Calculated properties

Compound & Symmetry & Theory & Volume [Å³/atom] \\
\hline
HfVO4 & P2_1 & PET-OMat-S (machine-learned potential) & 10.6 \\